First-principles data

We ran HISS on a Tl dopant on an In site (site 2 of 2) in tetragonal ordered Y3In0.75Al0.25 in P4/mmm (site fraction 1/6) and found that its average DOS within approximately ±0.4 eV of the Fermi level is 1.110 states/eV per atom.
When the hexagonal K2HfH6 (10-10) surface in P-62m (21.7 Å thick layer) is calculated with DFT-r2SCAN, the ionisation energy is 4.06 eV.
We ran DFT-r2SCAN on MoIr in Pmma and found that its average DOS within approximately ±0.4 eV of the Fermi level is 0.621 states/eV per atom.
When an Al dopant on a Sn site in trigonal TaSn2S4Se2 in P-3m1 (site fraction 1/8) is calculated with r2SCAN+rVV10, the average DOS within approximately ±0.4 eV of the Fermi level is 0.312 states/eV per atom.
When a Sn dopant on a Ni site in tetrataenite (NiFe) (12.5% Sn-doped) is calculated with DFT-r2SCAN, the average DOS within approximately ±0.4 eV of the Fermi level is 0.587 states/eV per atom, the degree of spin polarisation around EF is -48.22 %, the net magnetic moment of the simulation cell (spin only) is 27.08 Bohr magnetons and the highest spin magnetic moment among all atomic sites is 2.892 Bohr magnetons.
We ran r2SCAN+D3(BJ) on an I dopant on a S site (site 4 of 4) in hexagonal V2TaMoS8 in P-6m2 (site fraction 1/24) and found that its ΔE_sub is 0.85 eV.
We ran PBEsol+DMFT on the neutral O vacancy in rhombohedral La2FeZnO6 in R-3 (40-atom supercell) and found that its maximum dynamically screened moment of a d shell in the paramagnetic state is 4.459 Bohr magnetons and its largest instantaneous d-shell magnetic moment is 4.518 Bohr magnetons.
We ran sX-LDA on the orthorhombic SrMgH4 (010) surface in Cmc2_1 (13.3 Å thick layer) and found that its computed energy band gap is 3.28 eV.
We ran DFT-HSE06 on the (10-10) surface of Hf6GeAs2 in P-62m (12.4 Å film) (remark: doubtful: it includes the strain energy of another functional's geometry) and found that its surface energy σ is 1.73 J m-2.
We ran DFT-r2SCAN on a Ta dopant on a Nb site (next to 6 Nb, 5 Si and 4 Ti) in orthorhombic Ti5Nb5Si6 in Amm2 (site fraction 1/10) and found that its length of lattice vector a is 5.101 Å, its lattice constant b is 13.18 Å, its lattice constant c is 7.396 Å, its mean dopant–neighbour distance over the 15 closest atoms is 3.028 Å and its change in average atomic volume is -0.140 %.
We ran PET-OMat-S (machine-learned potential) on Fe substituting for Ir in Mg3TaIr4 in P4/mmm (1 in 16) and found that its ΔE_sub is 1.63 eV.
We ran DFT-r2SCAN on tetragonal SrCaGe in P4/nmm (remark: doubtful) and found that its Hill-averaged Poisson ratio is 0.240.
When orthorhombic SnTeS4 in Pmn2_1 is calculated with TASK, the hole effective mass mh* harmonically averaged over directions is 0.761 m_0.
We ran DFT-r2SCAN on the (11-20) surface of V2RhC in R3m (7.1 Å film) and found that its computed energy band gap is 0.00 eV.
We ran DFT-PBEsol on a Sb dopant on a Nb site in A15 Nb3Ge in Pm-3n (site fraction 1/24) and found that its average DOS within approximately ±0.4 eV of the Fermi level is 0.849 states/eV per atom.
When the neutral S vacancy in tetragonal Co2AuS4 in I4_1/amd (28-atom supercell) is calculated with DFT-PBEsol, the average DOS within approximately ±0.4 eV of the Fermi level is 0.469 states/eV per atom.
When hexagonal ordered Ta1.5Nb0.5CN in P-6m2 is calculated with PET-OMat-S (machine-learned potential), the wavenumber of the lowest-lying optical phonon at the Brillouin zone centre (negative if imaginary) is 82.10 cm⁻¹.
When the tetragonal Ti4TaRu3Al2 (110) surface in P4mm (8.5 Å thick layer) is calculated with DFT-HSE06, the average DOS within approximately ±0.2 eV of the Fermi level is 0.377 states/eV per atom.
When the monoclinic CuNi3Sn2Sb (010) surface in Cm (9.9 Å thick layer) is calculated with DFT-PBEsol, the surface energy σ is 1.40 J m-2.
When orthorhombic YNbN2O in Pmc2_1 is calculated with LAK (remark: doubtful), the hole effective mass mh* harmonically averaged over directions is 1.535 m_0.
We ran DFT (LDA) on cubic ordered Ca3Si0.5Ge0.5O in Fm-3m and found that its Debye temperature ΘD from the average sound velocity is 520.0 K.
When the B3 LiCl (110) surface (3.8 Å thick layer) is calculated with DFT-HSE06, the computed energy band gap is 7.28 eV. As measured, bulk LiCl (rock salt, Fm-3m) has a band gap of 9.4 eV (mostly low-temperature values).
When the tetragonal TbAgTe2 (100) surface in P-42_1m (3.5 Å thick layer) is calculated with DFT-r2SCAN (remark: not the ground state), the highest spin magnetic moment among all atomic sites is 5.831 Bohr magnetons.
We ran DFT-r2SCAN on rhombohedral Ti2V2CN3 in R-3m and found that its average volume per atom is 9.2 Å3/atom.
We ran rMS-RPBEl on ScHfN in P3m1 and found that its computed energy band gap is 0.00 eV.
We ran DFT-PBEsol on BeCdSn2As4 in I-4 and found that its wavenumber of the lowest-lying optical phonon at the Brillouin zone centre (negative if imaginary) is 57.28 cm⁻¹.
When a neutral Cl vacancy (site 5 of 7) in TlBi2Cl7 in P-1 (40-atom cell) is calculated with DFT-PBEsol, the net magnetic moment of the simulation cell (spin only) is 1 Bohr magnetons and the highest spin magnetic moment among all atomic sites is 0.298 Bohr magnetons.
When the monoclinic Pb2RuBiO6 (001) surface in P2_1/c (12.5 Å thick layer) is calculated with DFT-HSE06 (remark: not the ground state), the computed energy band gap is 1.43 eV.
We ran PBEsol+DMFT on Rh8CoNi in P2/m and found that its maximum dynamically screened moment of a d shell in the paramagnetic state is 1.203 Bohr magnetons, its largest instantaneous d-shell magnetic moment is 1.799 Bohr magnetons and its quasiparticle mass renormalization is 1.776.
When a Cd dopant on a Pb site (3-fold site) in tetragonal Pb3O4 in P4_2/mbc (site fraction 1/12) is calculated with MACE-MPA-0 (machine-learned potential), the ΔE_sub is 0.93 eV.
We ran optB86b-vdW on Pb substituting for In (6-fold site) in hexagonal ZnIn2S4 in P-3m1 (1 in 12) (remark: doubtful) and found that its net magnetic moment of the simulation cell (spin only) is 0.334 Bohr magnetons and its highest spin magnetic moment among all atomic sites is 0.051 Bohr magnetons.
We ran DFT-HSE06 on the tetragonal ordered CoGa0.8Al0.2 (110) surface in P4/mmm (6.0 Å thick layer) (remark: doubtful: it includes the strain energy of another functional's geometry) and found that its surface energy σ is 1.96 J m-2.